Formula  Space group  measured  Functional  Result
rubidium aluminum indium iodide (RbAlIn2I6)  R3, rhombohedral  -  r²SCAN  crystallographic density D_x 4.100 g cm⁻³; mean nearest-neighbor separation 2.994 angstrom; a 8.534 angstrom; c 21.26 angstrom; mean Al-site bond distance (CN = 6) 2.787 angstrom
Cs2Se (caesium selenide)  Fm-3m, cubic  Cs2Se (phase not stated): density 4.39 g/cm³ (pycnometric)  r²SCAN  crystallographic density D_x 3.795 g cm⁻³; mean nearest-neighbor separation 3.659 angstrom; a 8.450 angstrom; mean Se-site bond distance (CN = 8) 3.659 angstrom
TiNb2Al  P42/mmc  -  r²SCAN  crystallographic density D_x 6.308 g cm⁻³; mean nearest-neighbor separation 2.619 angstrom; a 5.114 angstrom; c 5.248 angstrom; mean Al-site bond distance (CN = 12) 2.884 angstrom
VGeW  I4mm, tetragonal  -  r²SCAN  crystallographic density D_x 11.77 g cm⁻³; mean nearest-neighbor separation 2.659 angstrom; a 3.241 angstrom; c 8.254 angstrom; mean Ge-site bond distance (CN = 8) 2.685 angstrom
GaIn2AlTe2SeS  Cm, monoclinic  -  r2SCAN+D3(BJ)  crystallographic density D_x 4.730 g cm⁻³; mean nearest-neighbor separation 2.542 angstrom; a 18.00 angstrom; b-axis length 3.974 angstrom; c 6.929 angstrom; conventional unit cell angle β 101.2 °
LaNbO4 (lanthanum niobate)  Cmc21, orthorhombic  LaNbO4 (monoclinic, C2/c): density 5.906 g/cm³ (powder, X-ray density, XRD unit cell)  HSE  crystallographic density D_x 6.012 g cm⁻³; mean nearest-neighbor separation 2.008 angstrom; a 3.925 angstrom; b-axis length 14.69 angstrom; c 5.670 angstrom; mean La-site bond distance (CN = 7) 2.528 angstrom
Ni-Ir-Co compound NiIr3Co4  C222, orthorhombic  -  r²SCAN  crystallographic density D_x 14.71 g cm⁻³; mean nearest-neighbor separation 2.553 angstrom; a 5.199 angstrom; b-axis length 7.316 angstrom; c 5.171 angstrom; average distance d_avg from Ir to the 12 nearest atoms 2.594 angstrom
AlPb  P4/mmm  -  GGA-PBEsol  crystallographic density D_x 8.059 g cm⁻³; mean nearest-neighbor separation 3.191 angstrom; average distance d_avg from Pb to the 12 nearest atoms 3.252 angstrom; average distance d_avg from Al to the 12 nearest atoms 3.252 angstrom